Q: What does r2SCAN+rVV10 give for a surface Hf atom (bonded to 4 F and 4 O; 2.2 Å below the adsorbate-free surface's top heavy atom) beside intact adsorbed SiH3(NiPr2) on fluorinated m-HfO₂(-111) at a coverage of 18.3 F atoms nm⁻² (surface concentration Γ = 0.76 nm⁻²) (remark: the surface is metastable, as it has a lower form; a bond of the surface opens)?
A: The shortest Hf-F bond distance is 1.90 angstrom, the maximum Hf–F bond length is 2.22 angstrom, the shortest Hf-O bond distance is 2.10 angstrom and the maximum Hf–O bond length is 2.42 angstrom.